{"compound": "PbHg2SSe2", "space_group": "P-3m1", "method": "PBE", "frequency of the lowest Γ-point optical mode (negative values denote imaginary frequencies) [cm^-1]": -78.02}